First-principles data

DD-RSH-CAM run on antimonselite (antimony(III) selenide), Al at an interstitial site (remark: this charge state isn't settled) finished: closest aluminum–selenium distance, charge state +3 = 2.36 Å, closest aluminum–selenium distance, charge state +1 = 2.36 Å
r2SCAN+rVV10 run on 5-atom Ru cluster on hydroxylated monoclinic HfO2(-111), with 2.3 terminal OH and 2.3 bridging OH per nm², unreacted with the surface (remark: this method missed its lab check; rests on an intact structure that is metastable against reacting with the surface; the flat form isn't level) finished: E_upright/heaped − E_flat = -0.89 eV
HSE06 on r2SCAN+rVV10 geometries run on polar orthorhombic (Pca21) Hf0.5Zr0.5O2 with Be on 3.12% of the cation sites and compensating vacancies on 1.56% of the O sites, (111) film at -2% biaxial strain, one quasi-random Zr16Hf15BeO63 cell, uniform polarization reversal with oxygen crossing the cation planes, through Pbcm (remark: not checked against measurements) finished: polarization switching barrier = 148.1 meV per formula unit
LC-ωPBE-D3(BJ)/SMD//B3LYP-D4 run on aqueous cleavage of the Ga-O bond of Ga(OH)2(H2O)-OSn(OH)3 (a cluster model of an oxide of In, Ga, Zn or Sn, such as IGZO or ITO) by HF2⁻, 3 further explicit waters, etchant at 1 mol/L, a path on which the metal first binds the new group (remark: this method missed its lab check; the metal has fewer neighbors than in many solids, so may react far more easily than its film; the metal may hold too few waters; ωB97M-V's barriers on metals are below measured ones; forms with a further bridge, which can be much lower, were left out) finished: Gibbs free energy barrier at 25 °C (largest rise from the reactants or any preceding minimum) = 34.5 kJ mol⁻¹, log10 of the per-bond transition state theory rate in s⁻¹ at 25 °C in 1 M etchant = 6.7